Simulation summary

Within HSE06, SrLa<sub>7</sub>Cu<sub>4</sub>Sn<sub>4</sub>O<sub>24</sub> (space group Pm) is found to have a theoretical band gap of 0.50 eV.

Within HSE06, the lithium bismuth oxide LiBiO<sub>2</sub> (space group Ibam) is found to have a theoretical band gap of 3.13 eV.

Within r2SCAN+U+rVV10, Br$_2$Cl$_4$Rb$_2$W (space group I4/mmm) is found to have a theoretical band gap of 1.61 eV.

Sr3InRhO6 (space group R-3c) was studied in HSE06, where its theoretical band gap equals 3.31 eV.

Within r2SCAN, BaPtSn2 (space group R-3m) is found to have a theoretical band gap of 0.00 eV.

Within HSE06, the beryllium chromium tin fluoride BeCrSnF<sub>6</sub> (space group P1) is found to have a theoretical band gap of 3.95 eV.

Within HSE06, CdTeO4 (space group P2/c) is found to have a theoretical band gap of 2.32 eV.

the cesium silver bromide Cs<sub>6</sub>AgBr<sub>5</sub> (space group C2/m) was studied in r2SCAN+rVV10, where its theoretical band gap equals 2.81 eV.

the beryllium carbide Be<sub>2</sub>C (space group Fm-3m) was studied in GW (G0W0@r2SCAN), where its theoretical band gap equals 2.22 eV.

the rubidium silver copper chloride RbAgCu<sub>2</sub>Cl<sub>4</sub> (space group I222) was studied in HSE06, where its theoretical band gap equals 3.29 eV.

Within r2SCAN, Np<sub>2</sub>O<sub>2</sub>Te (space group I4/mmm) is found to have a theoretical band gap of 1.23 eV.

Within r2SCAN, the manganese arsenide Mn<sub>5</sub>As (space group Cmmm) is found to have a theoretical band gap of 0.00 eV.